Formula & Space group & Case & Theory & Remark & Result \\
\hline
AlInS3 & No. 9 & - & r²SCAN+SOC & - & formation energy -1.0 eV per atom \\
RaTiO3 & Pm-3m & on the lattice of RaHfO3 & LDA & - & lowest optical-branch frequency at the BZ center (negative for an imaginary mode) -387.8 cm-1; direction-averaged optical dielectric constant 7.361; direction-averaged n(0) 2.713; birefringence Δn (n_e − n_o) 0.000 \\
CuBiSeTe & No. 166 & - & MACE-MPA-0 (machine-learned potential) & without LO-TO splitting & highest-frequency Γ mode without LO–TO splitting 169 cm-1 \\
PdTiGe & No. 187 & - & OFR2 & - & formation energy -0.6 eV per atom \\
AlInN2 & No. 160 & - & r2SCAN & without LO-TO splitting & highest-frequency Γ mode without LO–TO splitting 792 cm-1 \\
TlSe-type GaInTe2 & No. 140 & - & HSE06 & - & volume per atom 31 Å^3/atom \\
Sc2Y4C3 & No. 12 & - & HSE06 & - & formation energy -0.5 eV per atom \\
AgAu2Mg3 & No. 123 & at the lattice parameters of Mg3Ir2Ag & PBEsol+SOC & - & near-Fermi-level density of states (DOS, window half-width ≈ 0.2 eV) 0.257 states/eV per atom \\
MgNaRbO2 & No. 15 & biaxially strained by +1.5% in the (001) plane & r2SCAN & - & ε_s 11 \\
BiLaRb2TeS3 & No. 6 & - & r2SCAN & - & volume per atom 33 Å^3/atom \\
Ge5Si3 & No. 160 & uniaxial [11-20] strain of +2.4% & GFN1-xTB (tight binding) & without LO-TO splitting & highest-frequency Γ mode without LO–TO splitting 328 cm-1 \\
Al2PSb & No. 12 & - & PBEsol & - & near-Fermi-level density of states (DOS, window half-width ≈ 0.2 eV) 0.366 states/eV per atom; mean Fermi speed 8.739 10⁵ m/s \\